intermetallic TaNi3 (I4/mmm) (using the TaGa3 cell parameters) was studied in PBEsol, where its mean nearest-neighbour (NN) spacing equals 2.670 Å and its mean Ni-site bond distance (CN = 12) equals 2.802 Å.
Within PBEsol, shandite-type Ni3Sn2S2 (uniaxial strain ∥ [0001]: +2.4%, transverse dimensions constant) is found to have a mean nearest-neighbour (NN) spacing of 2.328 Å, a min. Sn–1NN distance of 2.712 Å and a distance from tin to the furthest atom in its first coordination sphere of 2.941 Å.
YNbO4 (yttrium niobium oxide) (C2/c) (using the LaNbO4 cell parameters) was studied in PBEsol, where its mean nearest-neighbour (NN) spacing equals 1.976 Å and its mean Y-site bond distance (CN = 8) equals 2.452 Å.
Al3P2Sb (P3m1) (on the lattice of Al3P2As) was studied in PBEsol, where its mean nearest-neighbour (NN) spacing equals 2.350 Å and its mean Sb-site bond distance (CN = 4) equals 2.528 Å.
Within PBEsol, L10 TiGa (using the TiAl cell parameters) is found to have a mean nearest-neighbour (NN) spacing of 2.795 Å and a mean Ga-site bond distance (CN = 12) of 2.816 Å.
Within r2SCAN, TiVSiGe (Cmm2) (using the TiNbSiGe cell parameters) is found to have a mean nearest-neighbour (NN) spacing of 2.558 Å and a mean V-site bond distance (CN = 12) of 2.816 Å.
MgO (magnesium oxide) (strained +3% in shear between [110] and [001]) was studied in PBEsol, where its mean nearest-neighbour (NN) spacing equals 2.108 Å, its min. Mg–1NN distance equals 2.108 Å and its distance from magnesium to the furthest atom in its first coordination sphere equals 2.108 Å.
Within PBEsol, C15 Laves phase BaRh2 (remark: doubtful) is found to have a mean nearest-neighbour (NN) spacing of 2.902 Å.
Within PBEsol, beta-cristobalite SiO2 (I-42d) (uniaxial strain ∥ [001]: +2%, transverse dimensions constant) is found to have a mean nearest-neighbour (NN) spacing of 1.622 Å, a min. O–1NN distance of 1.622 Å and a distance from oxygen to the furthest atom in its first coordination sphere of 1.622 Å.
cubic Mg2Sn (+3% (001) biaxial strain, out-of-plane dimension fixed) was studied in PBEsol, where its mean nearest-neighbour (NN) spacing equals 2.980 Å, its min. Sn–1NN distance equals 2.980 Å and its distance from tin to the furthest atom in its first coordination sphere equals 2.980 Å.
intermetallic Ti2CuGa (P4/mmm) (using the Ti2CuAl cell parameters) was studied in PBEsol, where its mean nearest-neighbour (NN) spacing equals 2.705 Å and its mean Ga-site bond distance (CN = 12) equals 2.785 Å.
Within PBEsol, tetragonal Pt2Si (+3% (001) biaxial strain, out-of-plane dimension fixed) is found to have a mean nearest-neighbour (NN) spacing of 2.511 Å, a min. Pt–1NN distance of 2.511 Å and a distance from platinum to the furthest atom in its first coordination sphere of 2.974 Å.
NaSrSb (sodium strontium antimonide) (P-62m) (using the NaSrAs cell parameters) was studied in PBEsol, where its mean nearest-neighbour (NN) spacing equals 3.067 Å and its mean Sb-site bond distance (CN = 9) equals 3.136 Å.
ordered Ge0.5Si0.5C (R3m) (+3% (0001) biaxial strain, out-of-plane dimension fixed) was studied in PBEsol, where its mean nearest-neighbour (NN) spacing equals 1.791 Å, its min. Si–1NN distance equals 1.978 Å and its distance from silicon to the furthest atom in its first coordination sphere equals 1.978 Å.
Within PBEsol, A15 V3Ge (Pm-3n) (using the V3Si cell parameters) is found to have a mean nearest-neighbour (NN) spacing of 2.393 Å and a mean Ge-site bond distance (CN = 12) of 2.599 Å.
Within PBEsol, CdIn2Se4 (cadmium indium selenide) (I-4) (using the CdGa2Se4 cell parameters) is found to have a mean nearest-neighbour (NN) spacing of 2.568 Å and a mean In-site bond distance (CN = 4) of 2.569 Å.
Within PBEsol, intermetallic PbSn2 (Fm-3m) (using the PtSn2 cell parameters) is found to have a mean nearest-neighbour (NN) spacing of 2.796 Å and a mean Pb-site bond distance (CN = 8) of 2.796 Å.
Within r2SCAN, NbTa2VC4 (niobium tantalum vanadium carbide) (P4/mmm) (using the HfTa2VC4 cell parameters) is found to have a mean nearest-neighbour (NN) spacing of 2.221 Å and a mean Nb-site bond distance (CN = 6) of 2.222 Å.
Within PBEsol, intermetallic Sr2Bi (I4/mmm) (using the Ca2Bi cell parameters) is found to have a mean nearest-neighbour (NN) spacing of 3.207 Å and an average distance from the Sr site to its first coordination shell of 3.534 Å.
Within PBEsol, TiAlN2 (titanium aluminum nitride) (I-42d) (using the GaAlN2 cell parameters) is found to have a mean nearest-neighbour (NN) spacing of 1.903 Å and a mean Ti-site bond distance (CN = 4) of 1.960 Å.
Within PBEsol, 6H-SiC (P6_3mc) (uniaxial strain ∥ [0001]: +1.6%, transverse dimensions constant) is found to have a mean nearest-neighbour (NN) spacing of 1.892 Å, a min. C–1NN distance of 1.891 Å and a distance from carbon to the furthest atom in its first coordination sphere of 1.918 Å.
ZnGeN2 (R-3m) (+1% (0001) biaxial strain, out-of-plane dimension fixed) was studied in PBEsol, where its mean nearest-neighbour (NN) spacing equals 2.090 Å, its min. Ge–1NN distance equals 2.045 Å and its distance from germanium to the furthest atom in its first coordination sphere equals 2.045 Å.
Within PBEsol, CoAgAl3 (P3m1) (on the lattice of CoCuAl3) is found to have a mean nearest-neighbour (NN) spacing of 2.388 Å and a mean Ag-site bond distance (CN = 11) of 2.608 Å.
Within PBEsol, BAs (F-43m) (using the BP cell parameters) is found to have a mean nearest-neighbour (NN) spacing of 1.957 Å and a mean As-site bond distance (CN = 4) of 1.957 Å.